Formula & Space group & Case & Theory & Result \\
\hline
Ni2Y & P6/mmm & (10-12) facet, NSP calculation & DFT (LDA) & workfunction 3.77 eV \\
MgBiLiO4 & P4122 & (001) facet & r2SCAN+rVV10 & surface energy 1.14 J m⁻² \\